sphalerite ZnSe, K interstitial defect (K_i) / HSE06 + a hydrogenic model with r2SCAN's band mass (remark: a lower state may be missing; the host's gap may be too narrow; this method missed its lab check) / ε(+1/0) − Ev: 2.40 eV / Ec − ε(+1/0): 0.02 eV
fluorite CaF2, substitutional Pb impurity at the Ca site (Pb_Ca) / G0W0 from r2SCAN + r2SCAN relaxation energies (remark: spin-orbit coupling matters here, and is left out; a charge may not be stable; the host's gap may be too narrow; not converged with the cell's size; not checked against measurements) / ε(+2/+1) − Ev: 3.62 eV / ε(+1/0) − Ev: 3.47 eV
4H-SiC, B-vacancy pair (B_C–V_Si), on the hexagonal site of Si and the quasi-cubic site of C, net spin 0 μB at charge +3 and 1 μB at charge +2 / DD-r2SCAN (remark: it has rearranged away from the named sites; the spin is unsure; may be a broken-symmetry spin state; one charge is never the lowest (negative U)) / ε(+3/+2) − Ev: 0.85 eV / Ec − ε(+3/+2): 2.65 eV
zinc blende GaAs (F-43m, No. 216), Ru interstitial defect (Ru_i), net spin 0 μB at charge +2 and 1 μB at charge +1 / HSE06 / ε(+2/+1) − Ev: 0.24 eV / Ec − ε(+2/+1): 1.11 eV
anatase TiO2 (I41/amd), Zn on Ti's site, net spin 1 μB at charge +1 and 0 μB at charge 0 / DD-r2SCAN (remark: the same atoms are lower as another defect) / ε(+1/0) − Ev: 1.10 eV / Ec − ε(+1/0): 2.87 eV
Ir at the Pd site of monolayer PdSe2 in the pentagonal phase (free-standing) / dielectric-dependent range-separated hybrid r2SCAN (remark: a charge is only barely stable; such values missed their lab check) / ε(+1/0) − Ev: 0.12 eV / Ec − ε(+1/0): 2.68 eV / ε(+1/0) − E_vac: -6.17 eV
monoclinic HfO2, F-In pair (F_O–In_Hf), in its lowest form at each charge / HSE06 (remark: not checked against measurements) / ε(+1/0) − Ev: 0.35 eV / pressure coefficient of the (+1/0) charge transition level with respect to the valence band edge: -4 meV/GPa / shift per unit pressure of the (+1/0) trap depth measured from the conduction band edge, EC − ET: 4 meV/GPa
alpha-quartz SiO2, B interstitial defect (B_i), net spin 0 μB at charge +3 and 1 μB at charge +2 / HSE06 (remark: one charge is never the lowest (negative U); an unsure charge correction) / ε(+3/+2) − Ev: 3.50 eV / Ec − ε(+3/+2): 4.32 eV
alpha-Al2O3 (R-3c), C on O's site next to Ga on Al's site, in its lowest form at each charge / DD-r2SCAN (remark: not checked against measurements) / ε(0/-1) − Ev: 4.64 eV / pressure coefficient of the (0/-1) charge transition level with respect to the valence band edge: 9 meV/GPa / shift per unit pressure of the (0/-1) trap depth measured from the conduction band edge, EC − ET: 42 meV/GPa
ordered Mg0.5Zn0.5Se (P-4m2, No. 115), substitutional Pb impurity at the Mg site (Pb_Mg), an ordered alloy / HSE06 (remark: spin-orbit coupling matters here, and is left out; the host's gap may be too narrow) / ε(+2/+1) − Ev: 0.71 eV / Ec − ε(+2/+1): 2.23 eV / ε(+1/0) − Ev: 1.22 eV / Ec − ε(+1/0): 1.72 eV
diamond cubic Si (Fd-3m), Zn on Si's site next to interstitial Cr, net spin 3 μB at charge +1 and 4 μB at charge 0 / r²SCAN (remark: this method missed its lab check) / ε(+1/0) − Ev: 0.29 eV / Ec − ε(+1/0): 0.48 eV
an extra Ga atom in amorphous Al3O3N, mean over cells' lowest sites / r²SCAN (remark: not checked against measurements; a learned potential made the glass) / ε(+3/+1) − Ev: 1.46 eV
B4 ZnO, substitutional Os impurity at the Zn site (Os_Zn), in its lowest form at each charge / HSE06 (remark: not checked against measurements) / ε(+3/+2) − Ev: 0.97 eV / pressure coefficient of the (+3/+2) charge transition level with respect to the valence band edge: -41 meV/GPa / shift per unit pressure of the (+3/+2) trap depth measured from the conduction band edge, EC − ET: 57 meV/GPa
ZrO2 (Pca21, No. 29), substitutional Zn impurity at the Zr site (Zn_Zr) / G0W0 from r2SCAN + r2SCAN relaxation energies (remark: the host's gap may be too narrow; the carriers probably lie mostly on the host's atoms; a doubtful quasiparticle; not converged with the cell's size; not checked against measurements) / ε(+2/0) − Ev: 0.88 eV
ordered Mg0.25Zn0.75Se (P-43m, No. 215), substitutional Pt impurity at the Mg site (Pt_Mg), an ordered alloy / HSE06 (remark: spin-orbit coupling matters here, and is left out; less sure for a partly filled d or f shell; the host's gap may be too narrow) / ε(+1/0) − Ev: 0.81 eV / Ec − ε(+1/0): 1.83 eV / ε(0/-1) − Ev: 1.78 eV / Ec − ε(0/-1): 0.86 eV
β-Ga2O3 (C2/m, No. 12), Ti-H pair (Ti_Ga–H_i), on the Ga site with 6 O neighbours at a mean 2.00 Å, net spin 0 μB at charge +2 and 1 μB at charge +1, in a metastable form at charge +1 / HISS (remark: the pair isn't bound at some charges; this method missed its lab check) / ε(+2/+1) − Ev: 3.41 eV / Ec − ε(+2/+1): 1.99 eV
La_Mo in free-standing monolayer 2H-MoSe2 / rev-vdW-DF2 (remark: such values missed their lab check) / ε(-1/-2) − Ev: 1.40 eV / Ec − ε(-1/-2): 0.10 eV / ε(-1/-2) − E_vac: -4.14 eV
ordered AlSb0.5As0.5 (P-4m2, No. 115), substitutional vanadium impurity at the Al site, an ordered alloy / r2SCAN+rVV10 with HSE06 band edges (remark: spin-orbit coupling matters here, and is left out; less sure for a partly filled d or f shell; this method missed its lab check) / ε(0/-1) − Ev: 1.19 eV / Ec − ε(0/-1): 0.14 eV
substitutional NO on the S site in freestanding single-layer 1T-SnS2 / r2SCAN+rVV10 (remark: the same atoms are lower as another defect; such values missed their lab check) / ε(+1/0) − Ev: 0.20 eV / Ec − ε(+1/0): 1.75 eV / ε(+1/0) − E_vac: -6.91 eV
cubic La2O3, substitutional B impurity at the O site (B_O) / r2SCAN with HSE06 band edges (remark: r2SCAN misplaces the host's 4f levels; the host's gap may be too narrow) / ε(+2/0) − Ev: 3.94 eV / Ec − ε(+2/0): 0.98 eV / ε(0/-1) − Ev: 4.16 eV / Ec − ε(0/-1): 0.76 eV
diamond-cubic Ge (Fd-3m), Ga on Ge's site next to S on Ge's site, net spin 0 μB at charge +1 and 1 μB at charge 0 / HSE06 (remark: depends on the cell's size) / ε(+1/0) − Ev: 0.59 eV / Ec − ε(+1/0): 0.21 eV
zinc blende GaP (F-43m, No. 216), substitutional Ba impurity at the Ga site (Ba_Ga) / r2SCAN with HSE06 band edges (remark: not converged with the cell's size; this method missed its lab check) / ε(+1/0) − Ev: 0.44 eV / Ec − ε(+1/0): 1.82 eV
ferroelectric LiTaO3 (R3c), Au on Li's site / DD-RSH-CAM (remark: spin-orbit coupling matters here, and is left out; less sure for a partly filled d or f shell; a charge may not be stable) / ε(+4/+3) − Ev: 2.27 eV / Ec − ε(+4/+3): 4.27 eV / ε(+3/+2) − Ev: 2.40 eV / Ec − ε(+3/+2): 4.14 eV
Zr-substitutional Co in freestanding ML 1T-ZrSe2 / HSE06 (remark: depends on the cell's size; a charge is only barely stable; such values missed their lab check) / ε(0/-1) − Ev: 0.45 eV / Ec − ε(0/-1): 0.75 eV / ε(0/-1) − E_vac: -5.73 eV
ordered In0.25Al0.75P (P-43m, No. 215), substitutional Au impurity at the Al site (Au_Al), an ordered alloy / DD-RSH-CAM (remark: spin-orbit coupling matters here, and is left out; less sure for a partly filled d or f shell) / ε(+1/0) − Ev: 0.36 eV / Ec − ε(+1/0): 2.19 eV / ε(0/-1) − Ev: 1.00 eV / Ec − ε(0/-1): 1.54 eV / ε(-1/-2) − Ev: 1.49 eV / Ec − ε(-1/-2): 1.06 eV
2H-WS2 (P63/mmc), Ti on W's site, net spin 0 μB at charge 0 and 1 μB at charge -1 / HISS (remark: this method missed its lab check) / ε(0/-1) − Ev: 0.11 eV / Ec − ε(0/-1): 1.54 eV
1T-HfS2 (P-3m1, No. 164), substitutional Mn impurity at the Hf site (Mn_Hf) / r2SCAN+rVV10 with HSE06 band edges (remark: less sure for a partly filled d or f shell; this method missed its lab check) / ε(0/-1) − Ev: 1.05 eV / Ec − ε(0/-1): 0.81 eV
rhombohedral LaAlO3, substitutional Rh impurity at the La site (Rh_La) / DD-RSH-CAM (remark: less sure for a partly filled d or f shell; r2SCAN misplaces the host's 4f levels; a charge may not be stable; the host's gap may be too wide) / ε(-2/-3) − Ev: 6.19 eV / Ec − ε(-2/-3): 0.23 eV
Pt adatom on free-standing monolayer GaS / HSE06 (remark: an unsure charge correction; such values missed their lab check) / ε(-1/-2) − Ev: 3.41 eV / Ec − ε(-1/-2): -0.17 eV / ε(-1/-2) − E_vac: -3.37 eV
Si2N2O (Cmc21), O on N's site, net spin 0 μB at charge -1 and 1 μB at charge -2, in a metastable form at charge -1 / HISS (remark: one charge is never the lowest (negative U); this method missed its lab check) / ε(-1/-2) − Ev: 6.64 eV / Ec − ε(-1/-2): 0.79 eV
zinc-blende CdTe (F-43m), Sb on Cd's site, net spin 1 μB at charge +2 and 0 μB at charge +1 / r²SCAN (remark: one charge would lose its carrier to a band; this method missed its lab check) / ε(+2/+1) − Ev: -0.15 eV / Ec − ε(+2/+1): 1.33 eV
interstitial Co in amorphous In2O3, mean over cells' lowest sites / r²SCAN (remark: not checked against measurements; a learned potential made the glass; charge or spin leaves the guest in some cells; a charge between them is left out, as it didn't stay on the guest; inside a band) / ε(+3/-1) − Ev: 1.42 eV